First-principles data

Within PET-OMAD-S (machine-learned potential), ordered CdS0.5Se0.5 (No. 8) (50% unlike-species pairs, Cm ordering) is found to have an energy relative to the Cm order with 44% unlike pairs of -0.951 meV/atom.